Calculated properties

HSE06-D3(BJ)//r²SCAN+rVV10 predicts that the reaction O-H* + HfCp(NMe2)3 → O-Hf(C5H5)(NMe2)2* + HNMe2 (HfCp(NMe2)3 = (cyclopentadienyl)tris(dimethylamido)hafnium) at a full inhibitor layer of iodoethane (bound by EtI → C2H5* + I*; 1.7 per nm²) on non-crystalline HfO2 with 6.7 surface OH groups per square nanometer (supercell area of 1.19 nm²) (remark: not checked against measurements; from a constrained structure, not a true saddle; one patch of a glass that a learned potential made) has a transition-state energy (relative to the separated reactants) of -0.32 eV, an activation barrier (from the adsorbed state) of 0.85 eV and a shift of the transition-state energy by the inhibitor (inhibited less uninhibited surface, each at its best site) of 1.43 eV.